Computed values

Formula	System	Method	Length of the newly formed Cu–Si bond in the first product [Å]	Mayer's bond order for the new copper-silicon bond in the first-listed product	Hirshfeld charge q(Cu) in the first product [e]	d(H–O) of the new bond in the second product [Å]	Second-product Mayer bond order for the newly created H–O bond
gas-phase silylation Cu(dmap)2 + SiH2Cl2 → Cu(SiHCl2)(dmap) + Hdmap	Hdmap: 1-dimethylamino-2-propanol, dmap: 1-dimethylamino-2-propoxide	ωB97X-D3(BJ)	2.30	0.92	0.48	0.97	0.96